formula	symmetry	system	functional	remark	hole effective mass (harmonic mean over directions) [m_e]
InAl$_2$P$_3$	C2/m	pressure: 1.5 GPa	LDA	doubtful	0.323